First-principles data

DFT-LDA run on parallel GaSe homobilayer undergoing a sliding-induced stacking transition from AbbA BccB to AbbA CaaC, -4% in-plane biaxial strain, sites labeled bottom to top, uppercase for anions and lowercase for cations (remark: not checked against measurements) finished: 2D elastic tensor component C11 of one layer = 105.8 N/m, 2D elastic tensor component C12 of one layer = 31.6 N/m